HfZr2VTe8 (P2/m, #10), neutral vacancy on the Te sublattice (v_{Te}) (site 1 of 4), pure-element reservoirs, 24-atom supercell
functional: PET-OMat-S (machine-learned potential)
remark: doubtful: it includes the strain energy of another functional's geometry
E_f: 1.52 eV

Hf2TiCN2 (P-3m1, #164), neutral vacancy on the Ti sublattice (VTi), pure-element reservoirs, 24-atom supercell
functional: PBEsol
E_f: 3.91 eV

Pa3As4 (I-43d), neutral As interstitial, 28-atom cell, As-rich
functional: rMS-RPBEl
remark: doubtful: it includes the strain energy of another functional's geometry
E_f: 1.75 eV

NaLaTi2O6 (Pmn21), neutral Li interstitial, 40-atom cell, from the pure elements
functional: r²SCAN
E_f: -0.03 eV

ZrTi2AgN (P4/mmm), neutral Ti-on-Ag antisite, 30-atom cell, from the pure elements
functional: r²SCAN
E_f: 0.10 eV

Nb2In (I4/mmm, #139), neutral vacancy on the In sublattice (VIn), niobium-rich, 27 atoms/cell
functional: PET-OMAD-S (machine-learned potential)
E_f: 3.07 eV

ordered Si1.5Ge0.5C (P-4m2, #115), neutral interstitial C (C_{i}), pure-element reservoirs, 48-atom supercell
functional: PET-MAD-S 1.6 (machine-learned potential)
E_f: 2.90 eV

Ti2Fe3Ge2 (R3m, #160), neutral interstitial Ge (Ge_{i}), pure-element reservoirs, 28-atom supercell
functional: PBEsol
E_f: -0.70 eV

ordered ZnSe0.125Te0.875 (P3m1, #156), neutral vacancy on the Te sublattice (VTe) (site 2 of 7), pure-element reservoirs, 48-atom supercell
functional: PBEsol
E_f: 3.07 eV

MgB2S4 (I4/m, #87), neutral vacancy on the Mg sublattice (VMg), pure-element reservoirs, 56-atom supercell
functional: LDA
remark: doubtful: it includes the strain energy of another functional's geometry
E_f: 4.48 eV

PbSn2S3 (P-1, #2), neutral Sn antisite on the Pb site (SnPb), pure-element reservoirs, 36-atom supercell
functional: PET-MAD-S 1.6 (machine-learned potential)
E_f: 0.25 eV

Na2CaZn2O4 (C2/m, #12), neutral Li at an interstitial site (Li_{i}), pure-element reservoirs, 27-atom supercell
functional: r2SCAN-L
remark: doubtful: it includes the strain energy of another functional's geometry
E_f: 0.34 eV